DFT results

Crystal & Functional & Conduction band step from In₀.₆₂₅Al₀.₃₇₅Sb to In₀.₂₅Al₀.₄₃₇₅Ga₀.₃₁₂₅Sb [eV] & Valence band step from In₀.₂₅Al₀.₄₃₇₅Ga₀.₃₁₂₅Sb to In₀.₆₂₅Al₀.₃₇₅Sb [eV] & Computed band gap of In₀.₆₂₅Al₀.₃₇₅Sb [eV] & Computed band gap of In₀.₂₅Al₀.₄₃₇₅Ga₀.₃₁₂₅Sb [eV] \\
\hline
In0.625Al0.375Sb/In0.25Al0.4375Ga0.3125Sb on In0.625Al0.375Sb(001) & HSE06 + spin-orbit coupling & -0.012 & -0.066 & 0.759 & 0.680 \\